Calculated properties

TiNbV2N4 (P3m1) was studied in optB88-vdW, where its cell volume per atom equals 11.1 A^3/atom.

Within r²SCAN+D3(BJ), monoclinic As3Ge2Sn (Cm, no. 8) is found to have a cell volume per atom of 24.9 A^3/atom.

Within HSE, tetragonal AlNbZn2 (P4/mmm, no. 123) is found to have a cell volume per atom of 15.2 A^3/atom.

Within r²SCAN, PtZnSi4N4 (P42/mcm) is found to have a cell volume per atom of 29.0 A^3/atom.

In2Ga3P3As2 (R3m) was studied in MACE-MPA-0 (machine-learned potential), where its cell volume per atom equals 24.3 A^3/atom.

tetragonal MgN4Y2Zr (I-42m, no. 121) was studied in MACE-MPA-0 (machine-learned potential), where its cell volume per atom equals 16.6 A^3/atom.

Within r²SCAN+rVV10, monoclinic GeInScTe3 (C2, no. 5) is found to have a cell volume per atom of 28.7 A^3/atom.

Within GGA-PBEsol, monoclinic Bi2Sc3Te (C2/m, no. 12) (remark: doubtful: it relaxed to a cell whose proportions differ from the given one's by over 8%) is found to have a cell volume per atom of 25.6 A^3/atom.

rhombohedral Bi2CdK2Rb2 (R-3m, no. 166) was studied in PET-OMat-S (machine-learned potential), where its cell volume per atom equals 51.1 A^3/atom.

Al2STe2 (Imm2) was studied in HSE, where its cell volume per atom equals 29.8 A^3/atom.

Within GGA-PBEsol, Cs2IrClBr5 (I4mm) is found to have a cell volume per atom of 32.0 A^3/atom.

Within HSE, monoclinic Cu2SiS3 (Cc) is found to have a cell volume per atom of 17.8 A^3/atom.